First-principles data

compound & case & functional & ZPE correction to the reaction energy (separated reactants → product) [eV] \\
\hline
Si(100)-(2×1), with one H on each dimer atom & etch step (*Ge)(*Si)(*SiH)SiH + H(g) → (*Ge)(*Si)SiH2 + *SiH• (H• breaking the Si-Si dimer bond; Ge in place of one of the site's Si neighbours), 1.18 nm² cell & r²SCAN+rVV10 & 0.17 \\